Computed values

When Sc$_{2}$CI$_{2}$ (R$\bar{3}$m, no. 166) is calculated with r2SCAN+rVV10, the density ρ is 5.10 g/cm³, the formation energy with respect to competing phases is 167 meV atom⁻¹ and the atomisation energy per atom is 4.77 eV per atom.